Simulation summary

compound  symmetry  system  theory  remark  result
single tungsten adatom on Mo(110) whose surface layer is a quarter Pd  -  -  transition-state theory on RPBE with r²SCAN+rVV10's prefactor  not checked against measurements; the added element's arrangement is assumed  single-path hopping rate in the most favorable direction at 25 °C 3.1e-11 s⁻¹; single-path hopping rate in the most favorable direction at 100 °C 1.2e-06 s⁻¹; single-path hopping rate in the most favorable direction at 250 °C 0.19 s⁻¹; single-path hopping rate in the most favorable direction at 400 °C 150 s⁻¹
alpha-Al2O3  -  Ga(Al)–Mg(Al) complex, charge +1, spin 1, about C1 symmetry, nucleus: O with 3 Al at 1.88 to 2.06 Å and 1 Mg at 2.34 Å, with the most spin  HSE  -  isotropic hyperfine parameter a for ¹⁷O -24.7 MHz; anisotropic ¹⁷O hyperfine coupling constant b (A∥ = a + 2b) -57.1 MHz; ¹⁷O nuclear quadrupole coupling e²Qq/h -12.4 MHz; EFG asymmetry parameter η 0.21; ∫(ρ↑ − ρ↓) dV over the atom's Voronoi cell 0.733 electrons; integrated s spin density inside the atomic PAW sphere 0.012 electrons
the gas-phase protolysis InCl2F + HF → InClF2 + HCl  -  -  ωB97M-V//ωB97X-D3(BJ)  -  enthalpy change from reactants to products at 298 K 55.9 kJ/mol; Gibbs free energy of reaction at 100 °C and 1 bar 54.3 kJ/mol; Gibbs free energy of reaction at 200 °C and 1 bar 53.8 kJ/mol; Gibbs free energy of reaction at 300 °C and 1 bar 53.4 kJ/mol; Gibbs free energy of reaction at 400 °C and 1 bar 52.8 kJ/mol
interstitial H near the interface of amorphous La2O3 on amorphous SiO2  -  4.0 Å into the amorphous La2O3 from interface 1, bonded to 1 O at charge +2, bonded to 2 La at charge -1  HSE  one site in one model; the H stays a proton, with its electrons on the stack's own atoms; a charge may be bound only by the small cell; its depth differs with its charge; this method missed its lab check  U_eff (q = 0) -1.78 eV
Ir(111), with a quarter layer of O in fcc hollows (2×2)  -  C atom (bonded to 3 H and N; C-N 1.45 Å) of intact adsorbed AlH3(NMe3), coverage 0.98 per nm²  r²SCAN ΔSCF on r²SCAN+rVV10 geometries  its lab check passed, but had no case like this; at best metastable, as a reacted form is lower  C 1s core-level binding energy relative to E_F (calibrated against one experimental peak) 284.33 eV
(Y, V) co-doped rutile TiO2 with 1 Y and 1 V on Ti sites in 16 formula units  -  lowest-energy configuration found, zero stress, space group P1  DD-PBE0 on r²SCAN+rVV10 geometries  not checked against measurements; the rutile cell can't hold a distortion that may lower it  theoretical electronic band gap 2.89 eV
beta-Si3N4  P6_3/m  point defect Ga(Si), charge q = 0, spin moment 1 μ_B, n_def = 1×10²⁰ cm⁻³, orientationally averaged  HSE06 (partly with r²SCAN force constants) + T-matrix and Boltzmann transport  the same calculation in r2SCAN missed its lab check; leaves out scattering by the defect's spin or reorientation; may not be converged in the phonon mesh; this method makes the pure crystal's conductivity far too high  lattice thermal conductivity at 300 K with a boundary scattering length of 20 nm 16.6 W/m-K; lattice thermal conductivity at 300 K with a boundary scattering length of 100 nm 29.8 W/m-K; lattice thermal conductivity at 300 K with a boundary scattering length of 1000 nm 49.5 W/m-K
gaseous BMe3(SMe2)  -  name: (dimethyl sulfide)trimethylboron  ωB97X-D3(BJ)  -  distance from the boron centre to a ligand carbon atom 1.618 Å; internuclear separation R(B–S) 2.072 Å; narrowest C–B–C angle 114 degrees; ∠(C–B–C)_max 115 degrees; smallest ∠(C–B–S) 102 degrees; largest angle subtended at B by C and S 108 degrees
RhSi  Pnma  S trapped at a vacancy of Si  r²SCAN  not checked against measurements  common logarithm of the vacancy content per matrix atom that puts half of the S in S–vacancy complexes at 100 °C -73.0; common logarithm of the vacancy content per matrix atom that puts half of the S in S–vacancy complexes at 400 °C -40.9; common logarithm of the vacancy content per matrix atom that puts half of the S in S–vacancy complexes at 800 °C -25.9
SiBrI3 adsorbed on Si-terminated ZrSi2(021) (c < a < b)  -  -  rev-vdW-DF2  an adsorbed state has a lower form, perhaps behind a barrier; some starts fell apart, so it may be short-lived  ΔZPVE on adsorption -0.01 eV; net Bader charge of the adsorbate -0.41 e; work function change upon adsorption at one adsorbate per 0.92 nm² -0.23 eV; harmonic ν_max of the adsorbate 400 cm^-1
a-GaZnO (Ga:Zn = 1:2)  -  O atom (neighbours Ga at 1.95 Å (which has 4 O), Ga at 1.95 Å (4 O), Ga at 1.97 Å (3 O), Zn at 2.20 Å (4 O); 2.59 Å from the defect) at an O vacancy (charge 0; the missing O was bonded to 2 Ga and 2 Zn; nearest metals Ga at 1.6 Å, Ga at 1.7 Å, Zn at 2.6 Å, Zn at 2.8 Å and Zn at 3.3 Å), 1 eV broadening, energies calibrated against the measured ZnO peak  r²SCAN with half a core hole  such values missed their lab check; a learned potential made the glass; includes a lasting rearrangement of the glass  O K-edge absorption onset at a cross section of 0.25 Mb 533.29 eV; centre of gravity of the oxygen K-edge X-ray absorption spectrum over 528–548 eV 538.80 eV; energy of the absorption maximum in the single-peaked O K-edge spectrum 536.1 eV
low-density a-InGaZnO4 (ρ = 5.24 g/cm³)  -  Zn atom (neighbours O at 1.96, 1.98 and 2.03 Å; H at 1.65 Å; nearest metal In at 3.13 Å; 1.65 Å from the defect) at an O vacancy holding one H (charge -1; as H on metal; the missing O was bonded to 2 In and 1 Zn; nearest metals In at 1.5 Å, In at 1.8 Å, Zn at 2.1 Å, Ga at 3.3 Å and Zn at 3.5 Å)  r²SCAN  such values missed their lab check; a learned potential made the glass; it may ionize in a larger cell; metals trap two of the electrons, and in HSE06 such forms are almost never as stable as charge +1  ⁶⁷Zn C_Q 13.3 MHz; EFG asymmetry parameter η 0.55
originally bare rutile-type GeO2(110) slab with 0.9 O nm⁻² removed and 2 Cl added in place of each  -  reaction O(surface) + Cl2(g) → 2 Cl(surface) + 1/2 O2(g), cell area 1.07 nm²  rev-vdW-DF2//r²SCAN+rVV10  not checked against measurements; sensitive to the slab's thickness  mean ΔE_rxn from zero up to this coverage -0.38 eV
P-substituted GaAs (F-43m, 1.56% P occupancy on the As site, 3.4×10²⁰ cm⁻³)  -  neutral dopants in a periodic supercell, undoped r2SCAN lattice parameters, without SOC  LAK on r²SCAN geometries  not checked against measurements  conduction valley offset ΔE_L from the band edge (undoped host) 0.271 eV; doping-induced shift of the L valley relative to the conduction band edge -0.002 eV
hydrogen adatom on aluminum (100)  -  -  r²SCAN+rVV10  this method missed its lab check on barriers  E_d (hopping, easiest direction) 0.264 eV
intermediate in the gas-phase ligand-exchange reaction RuHF4 + BH3 → RuH2F3 + BH2F  -  quartet, with both the old and the new bonds  PW6B95-D3(BJ)//ωB97X-D3(BJ)  not checked against measurements  relative enthalpy at 298 K (vs. separated reactants) -92.3 kJ/mol